Q: What does r²SCAN give for rhombohedral Y2GeSe [R-3m]?
A: The density of states within about 0.4 eV of the Fermi level is 0.200 states/eV per atom.

Q: What does r²SCAN give for orthorhombic V6Mo3Mn2Cr [Cmmm]?
A: The density of states within about 0.4 eV of the Fermi level is 0.675 states/eV per atom, the shear modulus (Hill average) is 77.75 GPa, the Young's modulus (Hill average) is 210.5 GPa, the highest zone-centre vibration of the computed cell is 343.8 cm⁻¹, the energy of mixing from V2MoCr and V2MoMn in the P4/mmm structure is -7.045 meV/atom and the Poisson's ratio (Hill average) is 0.354.

Q: What does LDA give for orthorhombic PtSiGe [Pmn21]?
A: The density of states within about 0.4 eV of the Fermi level is 0.353 states/eV per atom and the energy of mixing from PtGe2 and PtSi2 in the Pnnm structure is -2.968 meV/atom.

Task: estimate the GGA-PBEsol result for tetragonal BaSrCuO2Se [I4/mmm] (+1.5% biaxial strain in (001), no Poisson relaxation).
Answer: density of states within about 0.4 eV of the Fermi level 0.380 states/eV per atom, energy relative to the unstrained cell 5.676 meV/atom and mean in-plane stress, positive in tension 3.057 GPa

Q: What does HSE give for monoclinic W4Nb3Mo [Cm]?
A: The density of states within about 0.4 eV of the Fermi level is 0.455 states/eV per atom and the energy of mixing from WMo and WNb in the P21/m structure is -38.86 meV/atom.

Task: estimate the TM result for tetragonal BaAl3Si [I4mm].
Answer: density of states within about 0.4 eV of the Fermi level 0.381 states/eV per atom

Task: estimate the HSE result for RuW3O8 [Immm].
Answer: density of states within about 0.4 eV of the Fermi level 0.305 states/eV per atom and highest zone-centre vibration of the computed cell 888.1 cm⁻¹

Task: estimate the GGA-PBEsol result for rhombohedral Ti3VO6 [R3].
Answer: density of states within about 0.4 eV of the Fermi level 0.511 states/eV per atom, spin polarisation near the Fermi level -6.50 %, shear modulus (Hill average) 87.60 GPa, Young's modulus (Hill average) 233.1 GPa, highest zone-centre vibration of the computed cell 572.8 cm⁻¹ and largest spin moment on one atom 1.379 μB

Q: What does optB86b-vdW give for Cu5Au [P2/m]?
A: The density of states within about 0.4 eV of the Fermi level is 0.300 states/eV per atom.

Q: What does GGA-PBEsol give for tetragonal CdIn3Ga8 [P-4m2]?
A: The density of states within about 0.4 eV of the Fermi level is 0.411 states/eV per atom and the highest zone-centre vibration of the computed cell is 219.2 cm⁻¹.

Q: What does HSE12s give for monoclinic Zr6Al3CN2 [C2/m]?
A: The density of states within about 0.4 eV of the Fermi level is 0.294 states/eV per atom.

Task: estimate the rVV10 result for rhombohedral SnGe2Sb2Te6 [R3m] (at 4 GPa).
Answer: density of states within about 0.4 eV of the Fermi level 0.273 states/eV per atom